DFT results

At the HSE06 (relaxed in HSE06) level, interstitial oxygen in low-density amorphous InGaZnO4 (4.75 g/cm³) (remark: a learned potential made the glass; not checked against measurements, and a related check on crystals missed) shows a standard deviation of the effective electron-electron correlation energy U across sites of 0.30 eV.